formula & space group & case & method & remark & result \\
\hline
Cs3Cu2AlSn2S8 & P422 & (110) surface & DFT-r2SCAN & may be polar & E_surf 0.55 J m⁻² \\
orthorhombic Cs2BeTiS4 & Fddd & - & the study of doping limits (r2SCAN, against HSE06's band edges) & - & n-type Fermi-level limit below E_C -0.06 eV \\
tetragonal Ag2CdO4 & I41/amd & - & DFT-HSE06 & - & calculated direct gap E_g^dir 2.27 eV \\
monoclinic Li4WO5 & C2/c & (111) facet & DFT-r2SCAN & - & E_vac − E_VBM 5.67 eV \\
monoclinic ordered In0.25Ga0.75Sb0.5As0.5 & P21 & - & r2SCAN+rVV10 & - & formation enthalpy -0.28 eV/atom \\
CaLa2O2F4 & I4/mmm & - & r2SCAN+rVV10 & - & net magnetic moment μ 0.00 μ_B/atom \\
NiSnF8 & C2/m & - & r2SCAN+rVV10 & - & volume 11.8 Å^3/atom \\
orthorhombic VZn & Cmme & - & DFT-r2SCAN & - & modulus of rigidity (G) 67 GPa; Young's modulus (Y) 175 GPa \\
cubic Rh2ZnGa & Fm-3m & (331) facet & DFT-r2SCAN & - & E_surf 2.08 J m⁻² \\
CsPd4Ge2Si & P4/mmm & - & DFT-r2SCAN & - & net magnetic moment μ 0.00 μ_B/atom \\
orthorhombic Sc9Al & Amm2 & - & DFT-r2SCAN & - & density 3.00 g/cc; ΔE vs. competing phases 61 meV/atom; E_coh 4.04 eV/atom; density of states at the Fermi energy 0.94 per eV per atom \\
YAlAs2 & P3m1 & - & DFT-r2SCAN & - & modulus of rigidity (G) 34 GPa; Young's modulus (Y) 87 GPa \\
cubic Ni6PtGa & Fm-3m & - & DFT-r2SCAN & - & density 11.13 g/cc; ΔE vs. competing phases 16 meV/atom; E_coh 4.71 eV/atom; density of states at the Fermi energy 0.64 per eV per atom \\
Y3O4F & Cmc21 & - & derived from the study of a defect (r2SCAN, against HSE06's band edges), and from the study of self-trapping (r2SCAN, with the carrier's self-interaction removed) & - & energy change on substituting a proton for a hole -1.63 eV \\
orthorhombic Ba2UO5 & Pnma & - & DFT-r2SCAN & - & net magnetic moment μ 0.00 μ_B/atom \\
Ta2W4Mo3 & P4/nmm & - & DFT-PBEsol & - & density 16.06 g/cc; ΔE vs. competing phases -5 meV/atom; density of states at the Fermi energy 0.33 per eV per atom \\